First-principles data

Compound, Symmetry, System, Theory, Result
orthorhombic AlB4P4Sb, Imm2, -, v2-sregTM, density of states within about 0.2 eV of the Fermi level 0.031 states/eV per atom
hexagonal Au3Ag2In, P-6m2, sheared by +1.5% between the [11-20] and [0001] axes, HSE06 hybrid DFT, density of states within about 0.2 eV of the Fermi level 0.224 states/eV per atom; energy relative to the unstrained cell 0.199 meV/atom; shear stress 0.276 GPa
tetragonal Cr2Tl, I4/mmm, -, HSE06 hybrid DFT, density of states within about 0.2 eV of the Fermi level 0.487 states/eV per atom; mean Fermi velocity 5.354 10⁵ m/s; shear modulus (Hill average) 95.86 GPa; Young's modulus (Hill average) 242.4 GPa; elastic constant C11 329.9 GPa; elastic constant C12 97.91 GPa
tetragonal Sc3Zn2Ga, P4/mmm, -, vdW-DF2, density of states within about 0.2 eV of the Fermi level 0.884 states/eV per atom